Calculated properties

## Si-rich hydrogenated amorphous silicon nitride (a-SiN:H, 13 at.% H, Si52N56H16 supercell), reaction Si-H + H2O → Si-OH + H2 of one molecule with one Si-H bond, at one 1.49 Å bond picked for a low transition state, with the attacked Si bonded to 1 H, 2 N and 1 Si, and the leaving H to 1 Si, in the product
r²SCAN+rVV10 results
remark: the glass is a bond-switching model
distance from the attacked Si to the molecule's O: 1.66 Å